Calculated properties

formula	symmetry	method	result
Mg2TaN3	#15	r2SCAN meta-GGA	square root of the a-axis mean-square displacement of Mg at 298 K 0.068 Å; rms displacement u_rms of Mg along [010] at T = 298 K 0.073 Å; r.m.s. amplitude of thermal vibration of Mg along the c-axis at T = 298 K 0.071 Å; square root of the a-axis mean-square displacement of Ta at 298 K 0.058 Å; rms displacement u_rms of Ta along [010] at T = 298 K 0.054 Å; r.m.s. amplitude of thermal vibration of Ta along the c-axis at T = 298 K 0.050 Å
Nb4B3C2	Cmcm	r2SCAN meta-GGA	square root of the a-axis mean-square displacement of C at 298 K 0.059 Å; rms displacement u_rms of C along [010] at T = 298 K 0.057 Å; r.m.s. amplitude of thermal vibration of C along the c-axis at T = 298 K 0.059 Å
Y2SiO5	P21/c	r2SCAN meta-GGA	square root of the a-axis mean-square displacement of O at 298 K 0.084 Å; rms displacement u_rms of O along [010] at T = 298 K 0.082 Å; r.m.s. amplitude of thermal vibration of O along the c-axis at T = 298 K 0.085 Å
K2SbB3O8	#14	r2SCAN meta-GGA	square root of the a-axis mean-square displacement of B at 298 K 0.076 Å; rms displacement u_rms of B along [010] at T = 298 K 0.081 Å; r.m.s. amplitude of thermal vibration of B along the c-axis at T = 298 K 0.088 Å; square root of the a-axis mean-square displacement of O at 298 K 0.090 Å; rms displacement u_rms of O along [010] at T = 298 K 0.100 Å; r.m.s. amplitude of thermal vibration of O along the c-axis at T = 298 K 0.113 Å
SmCrO3	#62	r2SCAN+U	square root of the a-axis mean-square displacement of O at 298 K 0.072 Å; rms displacement u_rms of O along [010] at T = 298 K 0.072 Å; r.m.s. amplitude of thermal vibration of O along the c-axis at T = 298 K 0.071 Å
SrMg2(PO4)2	#147	r2SCAN meta-GGA	r.m.s. amplitude of thermal vibration of Sr along the c-axis at T = 298 K 0.095 Å; Sr RMS displacement ⊥ c at 298 K 0.111 Å; r.m.s. amplitude of thermal vibration of Mg along the c-axis at T = 298 K 0.093 Å; Mg RMS displacement ⊥ c at 298 K 0.099 Å; r.m.s. amplitude of thermal vibration of P along the c-axis at T = 298 K 0.091 Å; P RMS displacement ⊥ c at 298 K 0.086 Å
TlSr2NbO6	#14	r2SCAN meta-GGA	square root of the a-axis mean-square displacement of Tl at 298 K 0.069 Å; rms displacement u_rms of Tl along [010] at T = 298 K 0.068 Å; r.m.s. amplitude of thermal vibration of Tl along the c-axis at T = 298 K 0.071 Å; square root of the a-axis mean-square displacement of Sr at 298 K 0.089 Å; rms displacement u_rms of Sr along [010] at T = 298 K 0.090 Å; r.m.s. amplitude of thermal vibration of Sr along the c-axis at T = 298 K 0.091 Å
ordered Cr2Se1.5S1.5	#146	r2SCAN meta-GGA	r.m.s. amplitude of thermal vibration of Cr along the c-axis at T = 298 K 0.076 Å; Cr RMS displacement ⊥ c at 298 K 0.076 Å; r.m.s. amplitude of thermal vibration of Se along the c-axis at T = 298 K 0.083 Å; Se RMS displacement ⊥ c at 298 K 0.076 Å; r.m.s. amplitude of thermal vibration of S along the c-axis at T = 298 K 0.084 Å; S RMS displacement ⊥ c at 298 K 0.077 Å